Calculated properties

## monoclinic Pb4Sn3S6Se (Cm), uniaxial ε_[010] = +2%, ε_⊥ = 0
SG4 results
E_strain: 2.903 meV per atom
uniaxial tensile stress (negative in compression): 1.892 GPa

## orthorhombic Ca3SiO (Imma), +0.5% axial strain in the [010] direction
SOGGA results
E_strain: 0.151 meV per atom
uniaxial tensile stress (negative in compression): 0.589 GPa

## monoclinic LaMoN3 (P21/m), biaxial ε_∥ = +1%, (001) plane
r²SCAN results
E_strain: 1.929 meV per atom
mean in-plane stress (negative in compression): 1.918 GPa

## titanite-type CaGe2O5 (C2/c), (100) biaxial strain, ε_∥ = +2.4%, ε_⊥ = 0
PET-OMat-S+D3(BJ) (machine-learned potential) results
E_strain: 13.30 meV per atom
mean in-plane stress (negative in compression): 7.263 GPa